Computed values

According to r2SCAN molecular dynamics, the recoil ejection of GeH2 from the surface of slab of Si<sub>0.5</sub>Ge<sub>0.5</sub>(100)-(2×1) with each dimer atom capped by a single H and HCl subsequently added at an areal density of 3.3 nm⁻² (recoil group: whole GeH<sub>2</sub>, direction: outward normal, Ge-Ge bonds to surface: 2, depth of group's Ge below highest atom: 3.37 Å, cell: 1.22 nm², temperature: 0 K) (remark: not checked against measurements) has a threshold recoil energy of 5.00 eV and a threshold recoil energy as a multiple of the removal energy without relaxation of 1.17.

At the r2SCAN molecular dynamics level, the recoil ejection of NH from the surface of β-Si3N4(0001) with 6.0 Cl and 6.0 NH per nm² (kick along the outward normal to the group NH as a whole, which has 2 N-Si bonds to the surface and whose N lies 1.88 Å below the highest atom, 1.50 nm² cell at 0 K) (remark: not checked against measurements; the threshold for a recoil of one of its atoms alone could be quite different) shows a threshold recoil energy of 11.6 eV and a threshold recoil energy as a multiple of the removal energy without relaxation of 1.56.

At the r2SCAN molecular dynamics level, the recoil ejection of Cl from the surface of silicon (100) (clean p(2×2) asymmetric-dimer starting surface, HCl uptake 3.4 nm⁻²) (topmost Cl, bonded to 1 surface Si atom, initial velocity along the outward normal, 1.18 nm² supercell, T = 0 K) (remark: this method missed its lab check on differences between elements' cohesive energies) shows a threshold recoil energy of 4.98 eV and a threshold recoil energy as a multiple of the removal energy without relaxation of 1.21.

According to r2SCAN molecular dynamics, the recoil ejection of H from the surface of α-cristobalite SiO2(101) with 4.9 OCH3 per nm² (topmost H, bonded to 1 surface C atom, initial velocity along the outward normal, 1.63 nm² supercell, T = 0 K) (remark: not checked against measurements) has a threshold recoil energy of 4.83 eV and a threshold recoil energy as a multiple of the removal energy without relaxation of 1.04.

At the r2SCAN molecular dynamics level, the recoil ejection of Cl from the surface of initially bare monoclinic HfO2(-111), then modified (added HCl: 3.1 per nm²) (topmost Cl, bonded to 1 surface Hf atom, initial velocity along the outward normal, 1.31 nm² supercell, T = 0 K) (remark: not checked against measurements; the fragment may still share charge with the slab where its flight was stopped) shows a threshold recoil energy of 5.95 eV and a threshold recoil energy as a multiple of the removal energy without relaxation of 1.06.

At the r2SCAN molecular dynamics level, the recoil ejection of O from the surface of bare α-Al2O3(0001) (O sitting 0.14 Å below the top atom, 3-fold coordinated to substrate Al, kicked straight out along the normal, lateral cell area 1.37 nm², 0 K) (remark: not checked against measurements) shows a threshold recoil energy of 13.8 eV and a threshold recoil energy as a multiple of the removal energy without relaxation of 1.47.